Calculated properties

crystal, symmetry, system, theory, remark, result
gas-phase reaction Ru(EtCp)(dmpd) → Ru(EtCp) + dmpd, -, "dmpd: 2,4-dimethylpentadienyl", optB88-vdW//PBE0-D3(BJ), not checked against measurements, ΔHr(T = 298 K) 495.2 kJ/mol
"Al(CH3)2Cl* dissociation to Al(CH3)2* + Cl* over Cu-precovered (21.9 nm⁻²), Al-terminated θ-CuAl2(001)", -, supercell area of 1.46 nm², harmonic transition-state theory on RPBE//rev-vdW-DF2, "the layer has a lower arrangement that the search missed; the barrier may be too high, as the path starts above the reactants' lowest state; the surface itself rearranges; counts from the reactant's rearranged layer; the top may be too high, as its layer is in a higher form than the reactant's; the layer is metastable", reactive sticking coefficient at 300 °C (log10) -11.0
gas-phase dissociation AlCl3(PMe3) → AlCl2(PMe3) + Cl, -, -, PBE0-D3(BJ)//ωB97X-D3(BJ), not checked against measurements, bond dissociation energy at 0 K 5.17 eV
5-layer stack of WS2 in AbA CaC AcA BaB AbA stacking, -, "sites labeled bottom to top, uppercase for anions and lowercase for cations", r²SCAN+rVV10, -, Δz between the facing atomic planes of layers 1 and 2 (bottom layer = 1) 3.128 Å; Δz between the facing atomic planes of layers 2 and 3 (bottom layer = 1) 3.126 Å; Δz between the facing atomic planes of layers 3 and 4 (bottom layer = 1) 3.118 Å; Δz between the facing atomic planes of layers 4 and 5 (bottom layer = 1) 3.135 Å
amorphous Ga2O3 (a-Ga2O3), -, "Ga atom (neighbours O at 1.84, 1.85, 1.89 and 1.91 Å; nearest metal Ga at 3.11 Å; 3.72 Å from the defect) at an O vacancy holding one H (charge 0; as H on metal; the missing O was bonded to 3 Ga; nearest metals Ga at 1.8 Å, Ga at 2.2 Å, Ga at 2.2 Å, Ga at 3.0 Å and Ga at 3.2 Å)", HSE06 on r²SCAN geometries, not checked against measurements; a learned potential made the glass; this method's Ga and In couplings were 30 to 70% too small in two measured radicals; the isotropic part lacks core polarization; this form is never the stable one in HSE06, ⁶⁹Ga isotropic hyperfine coupling constant 44.3 MHz; principal value of A(⁶⁹Ga) with the smallest magnitude 43.2 MHz; intermediate-magnitude ⁶⁹Ga A-tensor principal component 43.7 MHz; ⁶⁹Ga HFC tensor principal value of greatest magnitude 46.1 MHz
the (21-31) twin boundary in hcp Os, -, -, PBEsol + spin-orbit coupling + Landauer transport, the same calculation in r2SCAN missed its lab check, RA 1.29 fΩ m²; mean electron reflection probability 60.0 %; area-normalized Landauer conductance 0.4651 ×10¹⁵ S/m²
the aqueous cleavage of the Si-O bond of Si(OSiH3)2(CH3)-OSiH3 (a cluster model of a low-k organosilicate) by H2SO4, -, "3 further explicit waters, etchant at 1 mol/L, its parts already together, associative path", ωB97M-V/SMD//B3LYP-D4, this method missed its lab check, "ΔG(separated reactants → reactant complex) at 25 °C 34.6 kJ/mol; Gibbs free energy of the first transition state (Si-O bond formation and H transfer) relative to the separated reactants at 25 °C 82.3 kJ/mol; ΔGIM relative to the sum of the isolated reactants (adduct intermediate, T = 25 °C) 76.5 kJ/mol; Gibbs free energy of TS2 (Si–O bond cleavage with H transfer) relative to the separated reactants at 25 °C 78.1 kJ/mol; product-complex free energy at 25 °C, referenced to the free reactants 33.0 kJ/mol"
gas-phase dissociative ionization e⁻ + ZnEt(SMe) → ZnEt + SMe⁺ + 2 e⁻, -, -, B2GP-PLYP-D3(BJ)//ωB97X-D3(BJ), not checked against measurements, 0 K thermochemical threshold energy 12.41 eV
wurtzite aluminium nitride, -, "Ge_N, charge +1, spin 1, about Cs symmetry, nucleus: Ge with 4 Al at 2.28 to 2.42 Å, part of the defect and with the most spin", PBEsol on HSE06 geometries, the isotropic part lacks core polarization, isotropic ⁷³Ge hyperfine constant -1.31 MHz; anisotropic ⁷³Ge hyperfine coupling constant b (A∥ = a + 2b) 15.2 MHz
silicon at the Σ5 [001](310) symmetrical tilt grain boundary in fcc iridium, -, "interstitial impurity, 1.07 impurity atoms per nm²", r²SCAN + Landauer transport, this method missed its lab check on pure metals' clean boundaries; may not be converged, excess specific resistance relative to the clean boundary -0.023 fΩ m²; RA 0.766 fΩ m²; mean electron reflection probability 61.0 %; area-normalized Landauer conductance 0.7965 ×10¹⁵ S/m²
the aqueous equilibrium [GaF4(H2O)2]⁻ + F⁻ ⇌ [GaF5]²⁻ + 2 H2O, -, -, ωB97M-V/SMD//B3LYP-D4 with no outer waters, this method missed its lab check; the method's mean absolute error on like measurements is 8.1 log units, log10 of the complex formation constant at 25 °C 12.3; standard reaction free energy ΔG° at 25 °C -70.2 kJ/mol
wurtzite GaN, P63mc, "As on N's site next to a vacancy of N, charge 0, spin 1/2, about Cs symmetry, nucleus: Ga with 4 N at 1.92 to 1.94 Å, 6.19 Å from the atom with the most spin", HSE06, -, ⁶⁹Ga quadrupole coupling constant 3.62 MHz; asymmetry parameter of the electric-field-gradient (EFG) tensor 0.14; local spin population from Voronoi analysis 0.010 electrons; s contribution to the site's PAW-sphere spin magnetisation 0.003 electrons; PAW-sphere p spin population of the atom 0.007 electrons; integrated d spin density inside the atomic PAW sphere 0.002 electrons